[PBEsol] vanadium disilicide (Fddd, no. 70), at the lattice parameters of TiSi₂ (remark: without LO-TO splitting): highest zone-center phonon frequency = 404 cm⁻¹
[MACE-MPA-0 (machine-learned potential)] Hf₂Ti₂O (hafnium titanium oxide) (P4/mmm, no. 123), at the lattice parameters of Hf₂Zr₂O (remark: without LO-TO splitting): highest zone-center phonon frequency = 355 cm⁻¹
[LDA] Ti2Sn (P63/mmc), at 12 GPa (remark: without LO-TO splitting): highest zone-center phonon frequency = 331 cm⁻¹
[HSE06] TiPdS₂ (titanium palladium sulfide) (P6̄m2, no. 187) (remark: without LO-TO splitting): highest zone-center phonon frequency = 483 cm⁻¹